Relaxed structures from a DFT study of interstitial Si near the interface of SiO2 on Si(001) (model 3)

They can include metastable forms and reference structures, such as a clean host or a free molecule. Learned potentials proposed many of the starting structures, and made any amorphous part.

A periodic cell (H12O138Si267, charge +2), relaxed in HSE06:
417
Lattice="10.8886 10.8886 0 -10.8886 10.8886 0 0.5359 0.1607 30.0152" pbc="T T T"
O -8.068 8.191 0.172
O 2.822 8.191 0.177
O -2.565 2.705 0.275
O -2.565 13.594 0.275
Si 1.668 7.102 0.628
Si -6.949 9.311 0.641
Si 3.943 9.31 0.643
Si -6.466 15.001 0.649
Si 4.415 15.001 0.637
Si 1.667 17.986 0.617
Si -9.592 12.171 0.728
Si 1.301 12.167 0.73
Si -3.423 7.377 0.799
Si -1.731 9.102 0.766
Si -3.629 12.447 0.793
Si 7.257 12.446 0.788
Si -1.45 14.663 0.85
Si -3.422 18.264 0.798
Si -1.732 19.99 0.764
Si -1.453 3.774 0.855
Si 2.838 5.416 1.865
Si 2.837 16.305 1.859
Si -2.561 5.516 1.997
Si -5.303 8.209 1.96
Si 0.1 8.209 1.992
Si 5.588 8.207 1.96
Si -8.057 10.914 1.986
Si 2.838 10.915 1.988
Si -2.559 16.403 1.995
Si 0.099 19.093 1.985
Si -2.573 10.845 2.116
Si 8.311 10.844 2.113
Si -5.205 13.653 2.074
Si 5.679 13.654 2.064
Si 0.057 2.618 2.187
Si 0.062 13.509 2.182
Si 1.499 4.089 3.326
Si -6.66 6.765 3.272
Si 4.231 6.766 3.276
Si -6.659 12.272 3.336
Si 4.232 12.274 3.336
Si 1.5 14.979 3.323
Si -3.91 4.162 3.409
Si -1.166 6.79 3.391
Si -9.429 9.565 3.359
Si -4.04 9.569 3.417
Si 1.463 9.57 3.362
Si 6.848 9.569 3.417
Si -3.904 15.052 3.414
Si -1.165 17.678 3.389
Si -1.243 12.162 3.526
Si 9.639 12.159 3.527
Si -8.031 8.152 4.644
Si 2.86 8.156 4.647
Si 0.172 5.432 4.743
Si -5.329 5.471 4.731
Si -2.604 8.17 4.696
Si -8.028 13.628 4.698
Si 2.861 13.629 4.696
Si 0.174 16.321 4.74
Si -5.325 16.362 4.734
Si -2.603 19.058 4.695
Si -2.595 2.739 4.763
Si -5.352 10.932 4.77
Si 0.154 10.853 4.826
Si 5.538 10.933 4.77
Si -2.588 13.629 4.765
Si 0.148 21.736 4.822
Si -1.206 4.079 6.096
Si -3.957 6.827 6.081
Si 1.524 6.817 6.067
Si -6.71 9.52 6.06
Si -1.254 9.501 6.109
Si 4.18 9.524 6.064
Si -9.384 12.267 6.09
Si -3.968 12.284 6.108
Si 1.51 12.273 6.097
Si 6.916 12.284 6.111
Si -6.676 14.987 6.076
Si -1.199 14.969 6.099
Si 4.21 14.985 6.074
Si -3.954 17.717 6.085
Si 1.525 17.702 6.067
Si -1.257 20.387 6.111
Si -2.591 5.444 7.423
Si 2.865 5.462 7.446
Si 0.132 8.148 7.431
Si -5.329 8.188 7.435
Si 5.565 8.193 7.437
Si -8.05 10.884 7.434
Si -2.599 10.902 7.448
Si 2.846 10.891 7.442
Si 8.285 10.901 7.45
Si -5.322 13.64 7.449
Si -2.583 16.337 7.425
Si 2.864 16.345 7.447
Si 0.132 19.033 7.43
Si 0.137 2.718 7.461
Si 0.144 13.614 7.469
Si 5.56 13.638 7.451
Si 1.502 4.088 8.794
Si -1.226 6.792 8.781
Si 4.22 6.828 8.812
Si 1.469 9.533 8.787
Si -3.977 9.554 8.797
Si 6.911 9.556 8.808
Si -6.687 12.262 8.766
Si -1.235 12.255 8.819
Si 4.203 12.267 8.786
Si 9.647 12.254 8.819
Si -3.941 14.987 8.796
Si 1.51 14.977 8.809
Si 6.934 14.99 8.796
Si -1.217 17.678 8.789
Si 4.216 17.71 8.812
Si 1.47 20.412 8.786
Si 0.131 5.432 10.141
Si -2.607 8.155 10.109
Si -5.346 10.935 10.14
Si -8.022 13.614 10.143
Si -2.596 19.05 10.112
Si 2.839 8.198 10.158
Si 0.126 10.882 10.167
Si 5.551 10.94 10.16
Si -2.597 13.629 10.178
Si 2.868 13.614 10.171
Si 8.272 13.625 10.172
Si 0.146 16.331 10.156
Si 5.583 16.343 10.163
Si -5.288 16.352 10.154
Si 2.831 19.07 10.16
Si 0.12 21.761 10.157
Si -1.243 4.106 11.51
Si -3.946 6.82 11.508
Si 1.485 6.798 11.49
Si -1.274 9.507 11.472
Si 9.625 9.503 11.489
Si -6.701 9.579 11.49
Si 4.177 9.599 11.511
Si -9.378 12.24 11.481
Si 1.51 12.238 11.513
Si -4.009 12.288 11.521
Si 6.878 12.301 11.55
Si -6.645 14.977 11.496
Si -1.201 14.978 11.522
Si 4.233 14.982 11.53
Si -3.923 17.705 11.511
Si 1.499 17.679 11.529
Si 0.125 2.693 12.792
Si 2.903 5.459 12.834
Si 0.061 8.108 12.816
Si -5.333 8.213 12.799
Si 5.586 8.238 12.784
Si -2.686 10.844 12.795
Si 8.226 10.856 12.809
Si 0.162 13.596 12.849
Si 0.074 19.009 12.847
Si -2.598 5.458 12.895
Si -8.055 10.905 12.9
Si 2.895 16.337 12.894
Si -2.543 16.356 12.885
Si 2.843 10.925 12.952
Si -5.328 13.677 12.953
Si 5.545 13.667 12.982
Si -1.301 12.201 14.047
Si 1.482 4.087 14.112
Si 1.414 9.443 14.134
Si 9.617 12.208 14.08
Si 4.273 6.893 14.153
Si -4.022 9.52 14.223
Si 6.877 9.545 14.234
Si 1.545 14.935 14.223
Si 4.265 17.776 14.2
Si 1.445 20.354 14.155
Si -1.282 6.833 14.283
Si -6.664 12.239 14.303
Si -3.879 15.033 14.287
Si 6.942 15.062 14.325
Si -1.222 17.686 14.319
Si 4.183 12.308 14.382
Si -0.029 10.771 15.39
Si 10.959 10.834 15.432
Si 3 2.964 15.515
Si 0.149 5.401 15.501
Si 2.842 8.177 15.502
Si -2.511 13.555 15.524
Si 8.347 13.564 15.499
Si 2.808 19.057 15.531
Si 5.913 5.87 15.556
Si -2.668 8.212 15.646
Si 8.285 8.245 15.607
Si 0.198 16.271 15.582
Si -5.143 5.762 15.652
Si -5.322 10.874 15.663
Si 5.574 10.909 15.666
Si 3.017 13.863 15.765
O 1.131 1.026 16.149
O 1.023 11.802 16.102
Si 4.292 4.642 16.443
Si -0.853 3.711 16.75
Si 1.705 6.577 16.777
Si -0.811 14.549 16.79
Si -6.889 9.618 16.898
Si 3.986 9.653 16.887
Si -1.523 9.784 16.898
Si 9.43 9.796 16.901
Si -3.669 12.048 16.895
Si 7.257 12.046 16.916
Si 4.198 15.519 16.869
Si 1.766 17.44 16.886
Si 6.916 7.235 17.248
Si 0.754 2.124 17.27
O 2.334 2.849 17.264
O 2.946 5.418 17.3
Si -3.994 7.121 17.259
Si 0.795 12.914 17.259
O 2.309 13.505 17.256
O -2.581 10.939 17.447
O 8.364 10.937 17.419
O 2.995 16.501 17.419
H -7.794 10.569 17.605
H 3.033 10.573 17.562
O -6.234 14.821 17.994
H -1.214 4.125 18.115
O -4.328 12.937 18.132
H -1.296 14.929 18.132
O 5.001 14.902 18.14
O 1.056 7.12 18.158
O -0.877 8.976 18.174
O 6.743 12.903 18.199
O 1.015 18.064 18.186
O -0.924 19.866 18.213
Si -5.516 8.523 18.396
Si 5.329 8.563 18.4
O 0.354 1.372 18.624
Si 2.84 4.071 18.558
O 0.281 12.121 18.566
Si -4.798 14.303 18.82
O -3.645 15.424 18.786
O -3.352 4.456 18.911
O -1.347 6.442 18.943
Si -0.279 7.666 18.921
Si 6.29 14.295 18.886
O -1.409 17.304 18.9
Si -0.327 18.532 18.933
Si -2.923 6.019 19.143
Si -2.994 16.929 19.095
O -4.884 9.796 19.239
O 5.942 9.818 19.266
O -6.129 7.512 19.536
O 4.741 7.49 19.51
Si -0.033 1.218 20.197
Si 0.03 12.122 20.16
O -5.409 14.104 20.271
O 0.199 8.126 20.386
O 5.824 13.983 20.379
O 0.082 18.964 20.431
O 9.26 12 20.484
O -1.557 12.051 20.531
O -3.169 6.31 20.728
Si -5.213 10.365 20.725
O 0.709 10.764 20.738
O -6.196 11.649 20.722
O 0.664 13.486 20.704
O -3.198 17.144 20.693
O 0.638 21.607 20.692
Si 5.597 10.38 20.757
O 4.634 11.666 20.787
O 0.546 2.546 20.875
O 3.246 13.844 21.034
Si -6.326 7.65 21.146
Si 4.532 7.627 21.129
Si 4.703 13.219 21.25
Si -6.253 13.154 21.293
O -7.778 13.623 21.294
O 3.027 7.144 21.449
Si 0.068 9.413 21.365
O 6.99 10.822 21.412
O -3.833 10.863 21.366
O 1.584 15.844 21.439
Si -0.003 20.275 21.375
O 1.555 4.877 21.542
O -5.964 9.185 21.54
O 4.833 9.17 21.526
O 3.041 18.132 21.489
O -1.518 9.663 21.595
O 9.312 9.663 21.641
Si -2.273 11.092 21.638
Si 8.548 11.087 21.642
Si 1.778 14.227 21.602
Si 1.655 3.264 21.791
O -5.358 6.677 21.979
O 5.529 6.681 21.96
Si -3.869 6.098 22.186
Si -3.876 16.975 22.168
Si 2.336 16.953 22.345
Si 2.338 6.018 22.387
O -3.911 4.541 22.637
O -3.923 15.414 22.608
O -5.565 13.329 22.73
O 0.806 9.122 22.755
O 5.22 13.392 22.77
O 0.765 20.029 22.758
O -2.108 11.758 23.084
O 8.736 11.813 23.057
O 1.522 13.695 23.097
O 3.482 16.131 23.131
O 3.504 5.207 23.152
O 1.335 2.827 23.296
O -3.147 17.809 23.341
O -3.152 6.943 23.363
O 1.398 6.698 23.492
O 1.362 17.591 23.451
Si -4.64 14.342 23.599
Si 6.208 14.37 23.606
H 1.952 14.112 23.849
H 1.805 3.237 24.027
Si 0.681 8.066 23.969
Si 0.666 18.953 23.96
O -0.851 7.729 24.248
O -0.863 18.617 24.259
O -3.606 13.432 24.423
O 7.221 13.435 24.438
Si -2.758 12.057 24.525
Si 8.103 12.083 24.515
Si 3.951 5.067 24.691
Si -2.287 7.208 24.708
O -5.546 15.148 24.663
O 5.336 15.218 24.67
Si 3.927 15.994 24.668
Si -2.298 18.085 24.701
O 7.199 10.796 24.948
O -3.697 10.799 24.958
O 4.125 6.522 25.344
O 1.352 8.671 25.282
O 2.744 15.099 25.328
O 4.074 17.447 25.336
O 1.355 19.546 25.271
O 2.755 4.196 25.36
O -2.141 5.812 25.526
O -1.532 12.296 25.542
O 9.344 12.331 25.515
O -2.159 16.689 25.52
O 7.946 8.348 25.644
O -2.918 8.362 25.66
O 5.443 8.815 25.75
O -5.434 8.812 25.75
Si -3.993 9.541 25.948
Si 6.889 9.542 25.938
H -8.041 10.602 25.878
H 2.875 10.589 25.907
O 0.773 2.69 26.216
O 0.778 13.568 26.183
Si -6.34 7.645 26.438
Si 4.562 7.633 26.442
Si -8.739 9.441 26.441
Si 2.162 9.432 26.456
Si 2.053 14.447 26.635
Si -0.728 2.229 26.659
Si 2.053 3.557 26.673
Si -0.709 13.108 26.663
O -1.533 3.602 26.992
Si -1.902 5.184 27
O 3.238 8.346 27.041
O -7.648 8.382 27.045
O -1.521 14.481 26.983
Si -1.901 16.061 26.994
O 3.151 13.501 27.337
O -3.949 10.162 27.449
O 6.937 10.162 27.44
O -7.742 13.493 27.37
O -5.571 15.03 27.441
O 5.333 15.022 27.435
O 1.66 4.77 27.647
O -5.496 6.815 27.553
O 5.413 6.82 27.564
O 1.12 9.948 27.583
O 1.649 15.647 27.624
O 1.102 20.846 27.562
O -0.678 6.012 27.694
O -0.68 16.898 27.682
O -3.267 5.38 27.834
O -5.487 12.326 27.767
O 5.392 12.321 27.766
O -3.264 16.245 27.835
O -0.515 12.065 27.892
O 10.338 12.057 27.875
Si -6.29 13.698 28.041
Si 4.595 13.699 28.027
Si -4.843 16.322 28.122
Si 6.04 16.325 28.113
Si -4.72 11.105 28.516
Si 6.167 11.103 28.511
Si 0.587 5.524 28.586
Si 0.153 10.756 28.594
Si 11.029 10.762 28.581
Si 0.588 16.407 28.571
O -0.952 9.733 29.207
O 9.937 9.734 29.206
O 1.378 6.721 29.325
O -5.781 10.185 29.325
O 5.112 10.179 29.323
O 1.385 17.602 29.309
H -3.169 7.288 29.384
H -3.169 18.175 29.383
O -3.665 11.797 29.515
O 7.224 11.797 29.507
O 0.01 4.457 29.64
O -6.454 14.002 29.622
O 4.418 14.008 29.607
O 0.008 15.347 29.632
O -5.093 16.231 29.726
O 5.787 16.234 29.718
H 2.39 2.388 29.776
H 2.383 13.257 29.756
O -9.924 11.245 29.88
O 0.965 11.224 29.906

A periodic cell (H12O138Si267, charge +1, net moment 1 μB), relaxed in HSE06:
417
Lattice="10.8886 10.8886 0 -10.8886 10.8886 0 0.5359 0.1607 30.0152" pbc="T T T"
O -8.068 8.186 0.176
O 2.821 8.187 0.175
O -2.566 2.703 0.274
O -2.564 13.59 0.273
Si 1.667 7.096 0.624
Si -6.949 9.306 0.647
Si 3.941 9.306 0.646
Si -6.474 14.999 0.646
Si 4.415 15 0.643
Si 1.667 17.983 0.623
Si -9.59 12.162 0.729
Si 1.3 12.162 0.729
Si -3.423 7.374 0.8
Si -1.733 9.103 0.765
Si -3.632 12.446 0.791
Si 7.256 12.446 0.791
Si -3.423 18.261 0.799
Si -1.734 19.989 0.764
Si -1.452 3.772 0.852
Si -1.448 14.659 0.85
Si 2.835 5.413 1.867
Si 2.836 16.301 1.866
Si -2.56 5.512 1.997
Si -5.303 8.204 1.964
Si 0.098 8.204 1.987
Si 5.586 8.204 1.962
Si -8.055 10.91 1.991
Si 2.835 10.91 1.991
Si -2.558 16.399 1.995
Si 0.097 19.091 1.987
Si -2.579 10.842 2.116
Si 8.31 10.841 2.113
Si -5.209 13.651 2.07
Si 5.678 13.652 2.068
Si 0.059 2.614 2.183
Si 0.059 13.501 2.184
Si 1.498 4.085 3.327
Si -6.66 6.761 3.279
Si 4.229 6.762 3.278
Si -6.658 12.269 3.339
Si 4.231 12.27 3.338
Si 1.499 14.972 3.327
Si -3.909 4.159 3.412
Si -1.166 6.786 3.391
Si -9.43 9.562 3.362
Si -4.041 9.565 3.421
Si 1.46 9.563 3.363
Si 6.847 9.565 3.419
Si -3.907 15.048 3.413
Si -1.166 17.674 3.391
Si -1.248 12.158 3.53
Si 9.64 12.156 3.526
Si -8.032 8.15 4.65
Si 2.857 8.151 4.65
Si 0.172 5.428 4.744
Si -5.328 5.467 4.736
Si -2.604 8.165 4.7
Si -8.029 13.624 4.701
Si 2.86 13.624 4.702
Si 0.173 16.316 4.744
Si -5.327 16.357 4.735
Si -2.605 19.053 4.697
Si -2.593 2.735 4.765
Si 0.149 10.845 4.827
Si -5.353 10.929 4.774
Si 5.537 10.929 4.772
Si -2.592 13.626 4.769
Si 0.147 21.733 4.825
Si -1.204 4.073 6.099
Si -3.957 6.822 6.087
Si 1.524 6.81 6.071
Si -6.711 9.518 6.067
Si -1.256 9.494 6.115
Si 4.179 9.519 6.067
Si -9.384 12.263 6.095
Si -3.971 12.28 6.115
Si 1.507 12.264 6.097
Si 6.918 12.28 6.114
Si -6.678 14.982 6.08
Si -1.202 14.965 6.103
Si 4.211 14.981 6.082
Si -3.955 17.712 6.087
Si 1.523 17.699 6.072
Si -1.257 20.382 6.114
Si -2.588 5.439 7.428
Si 0.132 8.141 7.436
Si -5.33 8.184 7.439
Si 5.562 8.187 7.439
Si -8.05 10.883 7.443
Si 2.842 10.884 7.444
Si -2.586 16.333 7.43
Si 0.129 19.029 7.437
Si 0.139 2.714 7.467
Si 2.864 5.455 7.452
Si -2.603 10.896 7.454
Si 8.285 10.896 7.454
Si -5.326 13.636 7.456
Si 0.141 13.604 7.469
Si 5.564 13.634 7.457
Si 2.863 16.343 7.453
Si 1.504 4.08 8.803
Si -1.222 6.782 8.789
Si 4.221 6.82 8.818
Si -3.981 9.549 8.806
Si 1.472 9.522 8.793
Si 6.909 9.551 8.809
Si -1.238 12.249 8.825
Si 9.65 12.248 8.825
Si -6.691 12.261 8.78
Si 4.201 12.261 8.784
Si -3.944 14.984 8.802
Si 1.504 14.971 8.809
Si 6.944 14.982 8.806
Si -1.223 17.677 8.797
Si 4.217 17.709 8.82
Si 1.466 20.412 8.793
Si -2.604 8.148 10.111
Si 8.285 8.16 10.123
Si 0.136 5.424 10.152
Si 2.839 8.185 10.167
Si -5.348 10.93 10.151
Si 0.126 10.873 10.167
Si 5.545 10.933 10.158
Si -8.021 13.615 10.164
Si -2.606 13.62 10.182
Si 2.871 13.614 10.167
Si 8.284 13.618 10.186
Si -5.289 16.345 10.163
Si 0.132 16.312 10.157
Si 5.592 16.34 10.165
Si 2.828 19.071 10.166
Si 0.123 21.763 10.17
Si -1.218 4.085 11.531
Si -3.935 6.812 11.516
Si 1.502 6.771 11.506
Si 6.958 6.815 11.522
Si -1.269 9.493 11.477
Si 9.617 9.509 11.496
Si -6.717 9.589 11.504
Si 4.183 9.587 11.513
Si -9.38 12.24 11.502
Si 1.511 12.238 11.503
Si -4.017 12.289 11.535
Si 6.874 12.292 11.546
Si -6.639 14.975 11.516
Si -1.226 14.975 11.535
Si 4.242 14.978 11.529
Si 1.49 17.665 11.513
Si 0.163 2.706 12.846
Si 0.073 8.091 12.813
Si -5.335 8.213 12.787
Si 5.575 8.224 12.804
Si -2.68 10.839 12.79
Si 8.212 10.862 12.823
Si 0.152 13.584 12.84
Si 0.059 18.983 12.827
Si -2.579 5.446 12.899
Si 2.919 5.451 12.871
Si -8.052 10.925 12.933
Si 2.842 10.924 12.934
Si -2.578 16.341 12.909
Si 2.893 16.332 12.88
Si -5.333 13.664 12.976
Si 5.555 13.665 12.986
Si 1.429 9.437 14.117
Si -1.297 12.189 14.057
Si 9.598 12.229 14.088
Si 1.416 20.338 14.118
Si 1.581 4.038 14.189
Si 4.283 6.887 14.191
Si -4.038 9.53 14.209
Si 6.878 9.527 14.244
Si 1.534 14.935 14.199
Si 4.255 17.782 14.186
Si -1.232 6.782 14.29
Si -3.929 15.046 14.328
Si 6.96 15.06 14.339
Si -1.245 17.683 14.315
Si -6.7 12.296 14.36
Si 4.186 12.298 14.367
Si -0.011 10.741 15.382
Si 10.868 10.755 15.391
Si 0.238 5.388 15.524
Si 2.83 8.189 15.503
Si -2.519 13.555 15.505
Si 2.794 19.067 15.505
Si -5.157 5.758 15.64
Si 5.761 5.759 15.646
Si -2.656 8.192 15.571
Si 8.239 8.19 15.638
Si 8.357 13.586 15.56
Si 0.194 16.274 15.56
Si 3.045 2.972 15.745
Si -5.324 10.897 15.656
Si 5.57 10.903 15.66
Si 3.004 13.854 15.727
O 1.04 0.884 16.119
O 1.041 11.75 16.121
Si -0.753 3.685 16.787
Si 1.801 6.561 16.828
Si -0.796 14.534 16.754
Si 4.166 15.512 16.833
Si 4.214 4.63 16.86
Si -6.917 9.645 16.87
Si 4.006 9.637 16.889
Si -1.543 9.744 16.85
Si 9.38 9.751 16.899
Si -3.642 12.04 16.892
Si 7.246 12.033 16.918
Si 1.76 17.452 16.857
Si 0.83 2.017 17.246
O 2.338 2.611 17.24
Si -4.037 7.202 17.198
Si 0.798 12.902 17.234
O 2.312 13.497 17.227
Si 6.897 7.127 17.255
O 2.999 5.61 17.405
O -2.571 10.896 17.406
O 8.335 10.914 17.423
O 2.982 16.503 17.397
H -7.824 10.587 17.579
H 3.086 10.565 17.601
O 1.023 7.185 18.144
O 4.931 14.85 18.109
O -5.893 14.9 18.145
H -1.205 14.922 18.115
O -1.044 8.888 18.187
O -4.159 12.892 18.182
O 6.726 12.883 18.215
O 1.042 18.103 18.161
O -0.921 19.881 18.228
Si 5.367 8.53 18.387
Si -5.559 8.568 18.386
O 0.305 1.268 18.578
O 0.279 12.138 18.562
O -3.449 4.496 18.824
Si -0.562 4.613 18.919
O -1.325 6.263 18.899
Si -0.288 7.675 18.898
Si -4.589 14.291 18.867
Si 6.225 14.274 18.851
O -3.348 15.34 18.886
O -1.348 17.319 18.928
Si -0.293 18.556 18.931
Si -3.093 6.058 19.096
Si -2.918 16.9 19.123
O -4.935 9.828 19.247
O 5.987 9.801 19.241
O -6.107 7.508 19.525
O 4.747 7.516 19.528
H -1.213 4.097 20.141
Si 0.006 12.09 20.145
Si 0.066 1.189 20.17
O 0.059 8.06 20.41
O -5.028 13.988 20.375
O 5.803 14.026 20.368
O 0.148 18.974 20.428
O -1.58 12.021 20.516
O 9.37 12.039 20.543
O 0.731 2.533 20.746
O -3.178 6.33 20.693
Si -5.262 10.389 20.737
Si 5.668 10.376 20.727
O -10.159 10.708 20.716
O 0.658 10.692 20.676
O -3.171 17.187 20.714
O -6.231 11.673 20.778
O 4.699 11.663 20.764
O 0.657 13.416 20.756
O 3.242 13.791 21.047
O -7.594 13.862 21.047
Si -6.341 7.651 21.131
Si 4.563 7.65 21.137
Si -6.14 13.22 21.246
Si 4.718 13.208 21.242
Si 0.003 9.385 21.367
O -3.869 10.844 21.387
O 7.066 10.846 21.36
Si 0.063 20.273 21.382
O 1.583 4.918 21.474
O 3.043 7.219 21.486
O -6.017 9.19 21.531
O 4.916 9.185 21.538
O 1.585 15.791 21.455
O 3.038 18.087 21.463
Si 1.831 3.303 21.639
O -1.565 9.663 21.641
O 9.379 9.675 21.645
Si -2.314 11.1 21.641
Si 8.617 11.097 21.645
Si 1.778 14.174 21.625
O -5.35 6.699 21.973
O 5.533 6.678 21.972
Si -3.868 6.115 22.177
Si -3.863 16.99 22.173
Si 2.337 16.919 22.338
Si 2.35 6.046 22.357
O -3.901 4.557 22.617
O -3.901 15.438 22.645
O 0.781 9.104 22.735
O -5.63 13.383 22.77
O 5.246 13.394 22.758
O 0.813 20.011 22.774
O 1.593 2.765 23.133
O 3.497 5.227 23.141
O -2.142 11.798 23.073
O 8.756 11.798 23.079
O 1.549 13.658 23.131
O 3.498 16.121 23.128
O -3.122 6.95 23.339
O 1.366 17.561 23.446
O -3.149 17.838 23.352
O 1.372 6.683 23.462
Si -4.658 14.372 23.611
Si 6.225 14.379 23.593
H 2.009 3.198 23.884
H 1.98 14.094 23.87
Si 0.685 8.056 23.96
Si 0.683 18.928 23.964
O -0.841 7.733 24.281
O -0.85 18.614 24.261
O -3.641 13.445 24.447
O 7.246 13.451 24.423
Si -2.78 12.08 24.523
Si 8.103 12.082 24.52
Si 3.942 5.094 24.68
Si -2.285 7.211 24.709
O -5.541 15.205 24.679
O 5.355 15.225 24.66
Si 3.939 15.99 24.667
Si -2.293 18.1 24.702
O -3.7 10.804 24.955
O 7.178 10.812 24.954
O 2.754 4.2 25.337
O 4.082 6.549 25.343
O 1.388 8.671 25.252
O 2.761 15.092 25.332
O 4.08 17.443 25.337
O 1.37 19.501 25.286
O -2.156 5.812 25.524
O -1.543 12.312 25.53
O 9.332 12.32 25.537
O -2.158 16.706 25.528
O -2.931 8.363 25.65
O 7.963 8.372 25.647
O -5.44 8.814 25.747
O 5.448 8.813 25.75
Si -4.001 9.548 25.942
Si 6.889 9.55 25.94
H -8.048 10.583 25.872
H 2.867 10.609 25.908
O 0.771 2.682 26.182
O 0.775 13.573 26.179
Si -6.336 7.642 26.44
Si 4.553 7.641 26.442
Si -8.737 9.423 26.445
Si 2.161 9.442 26.445
Si 2.047 3.556 26.641
Si 2.05 14.45 26.635
Si -0.721 2.226 26.659
Si -0.716 13.116 26.654
O -1.521 3.604 26.988
Si -1.903 5.183 26.998
O 3.242 8.372 27.049
O -1.522 14.491 26.981
Si -1.906 16.07 26.997
O -7.639 8.376 27.058
O 3.141 13.503 27.348
O -3.957 10.164 27.445
O 6.933 10.166 27.444
O -7.75 13.498 27.352
O -5.572 15.022 27.44
O 5.325 15.021 27.434
O -5.485 6.813 27.549
O 1.641 4.763 27.62
O 5.401 6.814 27.555
O 1.095 9.944 27.556
O 1.642 15.657 27.613
O 1.1 20.834 27.561
O -0.684 6.018 27.69
O -0.687 16.902 27.696
O -3.268 5.366 27.834
O -5.505 12.32 27.771
O 5.384 12.32 27.768
O -3.271 16.247 27.835
O -0.527 1.174 27.881
O -0.524 12.066 27.879
Si -6.303 13.697 28.036
Si 4.588 13.699 28.032
Si -4.851 16.319 28.117
Si 6.039 16.32 28.114
Si -4.727 11.104 28.517
Si 6.162 11.104 28.515
Si 0.585 5.519 28.576
Si 0.146 10.759 28.582
Si 11.034 10.756 28.584
Si 0.586 16.406 28.574
O -0.955 9.739 29.205
O 9.933 9.734 29.204
O 1.387 6.71 29.314
O -5.779 10.178 29.329
O 5.109 10.179 29.327
O 1.386 17.597 29.314
H -3.172 7.287 29.385
H -3.172 18.173 29.384
O -3.668 11.801 29.508
O 7.22 11.802 29.507
O 0.006 4.455 29.631
O -6.472 14.006 29.616
O 4.418 14.008 29.611
O 0.013 15.338 29.63
O -5.103 16.23 29.721
O 5.786 16.231 29.718
H 2.384 2.37 29.764
H 2.387 13.263 29.769
O -9.918 11.226 29.886
O 0.977 11.227 29.881
